Crystal, System, Method, Remark, "Static dielectric constant in the c-plane, strain-clamped", Static dielectric tensor component ε_33 at fixed strain
w-ZnO:Mg with Mg at 16.7% of cation sites, "stress-free, one quasi-random Zn40Mg8O48 cell", HSE06, not checked against measurements, 7.56, 8.53
w-GaN:Gd with Gd at 16.7% of cation sites, "(0001) film at -2% biaxial strain, one quasi-random Ga40Gd8N48 cell", r²SCAN+rVV10, not checked against measurements, 10.53, 12.09
w-ZnO:Be with Be at 25% of cation sites, "(0001) film at 0% biaxial strain, one quasi-random Zn36Be12O48 cell", r²SCAN+rVV10, not checked against measurements, 8.55, 9.70
wurtzite AlN with Ca on 4.17% of the cation sites and Si on 4.17% of the cation sites, "stress-free, one quasi-random Al44Ca2Si2N48 cell", PBEsol, -, 8.53, 10.12
Sr-Sn co-doped wurtzite GaN with 4.17% Sr and 4.17% Sn on the cation sites, "stress-free, one quasi-random Ga44Sr2Sn2N48 cell", HSE06, not checked against measurements, 9.69, 10.90
w-AlN:Yb with Yb at 25% of cation sites, "stress-free, one quasi-random Al36Yb12N48 cell", r2SCAN, -, 9.14, 11.72
wurtzite Al0.67Sc0.33N with Si on 18.8% of the cation sites and compensating vacancies on 6.25% of the cation sites, "stress-free, one quasi-random Al20Sc16Si9N48 cell", r2SCAN, -, 10.03, 14.94
Zn-Nb co-doped wurtzite GaN with 25% Zn and 12.5% Nb on the cation sites, "stress-free, one quasi-random Ga30Zn12Nb6N48 cell", r2SCAN, not checked against measurements, 11.71, 14.03
wurtzite GaN with Sc on 41.7% of the cation sites, "stress-free, one quasi-random Ga28Sc20N48 cell", HSE06, not checked against measurements, 10.49, 13.27
w-GaN:Sc with Sc at 25% of cation sites, "(0001) film at +1% biaxial strain, one quasi-random Ga36Sc12N48 cell", PBEsol, not checked against measurements, 11.23, 13.81
Na-B co-doped wurtzite ZnO with 4.17% Na and 4.17% B on the cation sites, "stress-free, one quasi-random Zn44Na2B2O48 cell", LDA, not checked against measurements, 9.47, 9.95
wurtzite GaN with Mg on 4.17% of the cation sites and Zr on 4.17% of the cation sites, "stress-free, one quasi-random Ga44Mg2Zr2N48 cell", LDA, not checked against measurements, 10.01, 11.33
Zn-Ti co-doped wurtzite AlN with 16.7% Zn and 16.7% Ti on the cation sites, "(0001) film at +2% biaxial strain, one quasi-random Al32Zn8Ti8N48 cell", r²SCAN+rVV10, not checked against measurements, 10.32, 13.41
Zn-Si co-doped wurtzite AlN with 8.33% Zn and 8.33% Si on the cation sites, "(0001) film at +3% biaxial strain, one quasi-random Al40Zn4Si4N48 cell", r2SCAN, not checked against measurements, 8.86, 10.18
w-AlN:Yb with Yb at 4.17% of cation sites, "stress-free, one quasi-random Al46Yb2N48 cell", LDA, -, 8.31, 9.90
w-AlN:Sc with Sc at 8.33% of cation sites, "(0001) film at +3% biaxial strain, one quasi-random Al44Sc4N48 cell", PBEsol, not checked against measurements, 9.25, 11.94
wurtzite AlN with Ca on 25% of the cation sites and Ge on 25% of the cation sites, "stress-free, one quasi-random Al24Ca12Ge12N48 cell", HSE06, -, 10.09, 11.10
wurtzite AlN with Zn on 4.17% of the cation sites and Ta on 2.08% of the cation sites, "stress-free, one quasi-random Al45Zn2TaN48 cell", r2SCAN, -, 8.11, 9.71
w-AlN:B with B at 25% of cation sites, "stress-free, one quasi-random Al36B12N48 cell", PBEsol, -, 9.09, 12.54
wurtzite AlN with Mg on 33.3% of the cation sites and Ta on 16.7% of the cation sites, "stress-free, one quasi-random Al24Mg16Ta8N48 cell", PBEsol, -, 9.84, 14.65
wurtzite AlN with Be on 4.17% of the cation sites and Zr on 4.17% of the cation sites, "stress-free, one quasi-random Al44Be2Zr2N48 cell", r²SCAN+rVV10, -, 8.33, 10.07
w-Al₀.₇₅Sc₀.₂₅N:Ga with Ga at 8.33% of cation sites, "(0001) film at -1% biaxial strain, one quasi-random Al32Sc12Ga4N48 cell", r²SCAN+rVV10, not checked against measurements, 9.07, 11.44
wurtzite GaN with In on 8.33% of the cation sites, "(0001) film at +2% biaxial strain, one quasi-random Ga44In4N48 cell", LDA, not checked against measurements, 10.68, 11.36
Sr-Zr co-doped wurtzite GaN with 12.5% Sr and 12.5% Zr on the cation sites, "stress-free, one quasi-random Ga36Sr6Zr6N48 cell", r2SCAN, not checked against measurements, 11.99, 13.61
Sr-Si co-doped wurtzite AlN with 8.33% Sr and 8.33% Si on the cation sites, "stress-free, one quasi-random Al40Sr4Si4N48 cell", PBEsol, -, 9.32, 11.45
w-AlN:Ga with Ga at 50% of cation sites, "stress-free, one quasi-random Al24Ga24N48 cell", r2SCAN, -, 8.65, 9.78
wurtzite GaN with Ti on 12.5% of the cation sites and compensating vacancies on 4.17% of the cation sites, "stress-free, one quasi-random Ga40Ti6N48 cell", PBEsol, not checked against measurements, 10.93, 12.18
w-AlN:Y with Y at 25% of cation sites, "stress-free, one quasi-random Al36Y12N48 cell", r2SCAN, -, 9.86, 12.56
w-AlN:B with B at 16.7% of cation sites, "(0001) film at -3% biaxial strain, one quasi-random Al40B8N48 cell", r²SCAN+rVV10, not checked against measurements, 7.88, 11.30
"Ca,O-codoped wurtzite Al₀.₆₇Sc₀.₃₃N with 4.17% of the cation sites occupied by Ca and 4.17% of the anion sites by O", "stress-free, one quasi-random Al30Sc16Ca2N46O2 cell", PBEsol, -, 10.14, 15.61
"wurtzite Al₀.₆₇Sc₀.₃₃N with C and O substituting for 2.08% and 2.08% of the anions, respectively", "stress-free, one quasi-random Al32Sc16CN46O cell", HSE06, -, 9.28, 13.33
w-Ga₀.₇₅Sc₀.₂₅N:Gd with Gd at 12.5% of cation sites, "stress-free, one quasi-random Ga30Sc12Gd6N48 cell", r²SCAN+rVV10, not checked against measurements, 11.31, 15.09